Calculated properties

- Fe1 Pd1 Pt2 (Pmmm, #47): vdW-DF-cx theoretical VBM–CBM gap 0.00 eV
- Ba2 O6 Se1 Zn1 (Fm-3m, #225): HSEsol theoretical VBM–CBM gap 1.58 eV
- Cr1 W1 Zr10 (P-1, #2), under biaxial strain of +0.8% in the (001) plane: HSE06 theoretical VBM–CBM gap 0.00 eV
- Ir12Co2Ru (I4/m): LDA theoretical VBM–CBM gap 0.00 eV